Simulation summary

Compound	Symmetry	Method	net magnetization [μB per atom]
NiCo2W2TaB3	Amm2	DFT-r2SCAN	0.0
YCo2B4 (yttrium cobalt boride)	Immm	DFT-r2SCAN	0.0
YO2H	I4/m	DFT-r2SCAN	0.0
CaAuC4 (calcium gold carbide)	P6/mmm	DFT-r2SCAN	0.0
Zr7C3Te6	P-31m	OFR2	0.0
Cu3K3As2S6	R32	DFT-HSE06	0.0
AlSi2C2N	P3m1	DFT-r2SCAN	0.0
HfSc2Ge4Se9	P-1	r2SCAN+rVV10	0.0